Formula; Symmetry; System; Functional; Result
rhombohedral Zn2GaAl3O8; R-3m, No. 166; +2.4% biaxial strain in the (0001) plane, other dimensions held; HSE06; computed electronic band gap 5.07 eV
trigonal Al5BN6; P31m, No. 157; +2% uniaxial strain along [0001]; PET-OMat-S+D3(BJ) (machine-learned potential); "orientation-averaged phonon thermal conductivity at 300 K 111.6 W m⁻¹ K⁻¹; phonon thermal conductivity perpendicular to the c-axis at 300 K 109.0 W m⁻¹ K⁻¹; phonon thermal conductivity along the c-axis at 300 K 116.7 W m⁻¹ K⁻¹; lattice thermal conductivity (κ_xx + κ_yy + κ_zz)/3 at 300 K with one isotope per element 112.2 W m⁻¹ K⁻¹"
La2RhAu; R3m; -; PET-MAD-S 1.6 (machine-learned potential); "shear modulus (VRH average) 13.43 GPa; modulus of elasticity (Hill average) 37.51 GPa; elastic stiffness coefficient c11 71.89 GPa; elastic stiffness coefficient c12 55.96 GPa; elastic stiffness coefficient c13 49.46 GPa; elastic stiffness coefficient c33 89.18 GPa"
MgPb5SSe5; P2/m; +4.5% biaxial strain in the (001) plane, other dimensions held; r2SCAN; "elastic strain energy 34.42 meV atom⁻¹; mean in-plane stress (negative in compression) 3.914 GPa"
Ca5MgSSe5; Cm; -; r2SCAN; "mean nearest-neighbour (NN) distance of magnesium for a coordination number of 6 2.828 Å; mean nearest-neighbour (NN) distance of calcium for a coordination number of 6 2.931 Å"
rhombohedral Ba2ZnAl; R3m, No. 160; -; HISS; computed electronic band gap 0.00 eV
trigonal Zn6SSeTe4; P3m1, No. 156; -; r2SCAN; m_h* (harmonic average over directions) 0.306 mₑ
rhombohedral CdRh2In; R-3m, No. 166; on the lattice of MnRh2In; WC; electronic density of states near the Fermi level (within about 0.4 eV) 0.361 states/eV per atom